First-principles data

According to r²SCAN+rVV10 with HSE06 band edges, P6₁ In₂Se₃(101̄0) covered by Pm3̄m TmMg(100) (remark: this method failed a lab check: a barrier's change between two metals on one substrate; 4f levels left out) has an electron barrier of 0.168 eV and a hole barrier of 1.70 eV.

At the r²SCAN with HSE06 band edges level, Li on CdTe(110) (remark: this method failed a lab check: a barrier's change between two contacts on one III–V crystal; this method failed a lab check: a barrier's change between two nitrides or other such compounds on Si or Ge) shows an electron barrier of -0.638 eV and a hole barrier of 1.88 eV.

According to r²SCAN+rVV10 with HSE06 band edges, Fm3̄m BaO(100) covered by Pnnm PtGe₂(101) (remark: this method failed a lab check: a barrier's change between two metals on one substrate) has an electron barrier of 0.943 eV and a hole barrier of 2.28 eV.

At the r²SCAN with HSE06 band edges level, YSb in contact with Si(111) (remark: this method failed a lab check: a barrier's change between two nitrides or other such compounds on Si or Ge) shows an electron barrier of 0.455 eV and a hole barrier of 0.664 eV.

At the r²SCAN+rVV10 with HSE06 band edges level, I4/m Ti4O5(101) on I4/mmm Ba4Sb2O(101) (remark: this method failed a lab check: a barrier's change between two metals on one substrate) shows an electron barrier of -0.226 eV and a hole barrier of 1.18 eV.

According to r²SCAN+rVV10 with HSE06 band edges, I4̄2d AgInS₂(110) covered by Fm3̄m Au(110) (remark: this method failed a lab check: a barrier's change between two metals on one substrate) has an electron barrier of 0.576 eV and a hole barrier of 0.878 eV.

At the r²SCAN+rVV10 with HSE06 band edges level, R3̄ ZnSnF₆(011̄2) covered by I4/mcm Ta₂Ni(110) (remark: this method failed a lab check: a barrier's change between two metals on one substrate) shows an electron barrier of 0.455 eV and a hole barrier of 5.87 eV.

According to r²SCAN+rVV10 with HSE06 band edges, TiN(001)/CaF₂(111) has an electron barrier of 2.20 eV.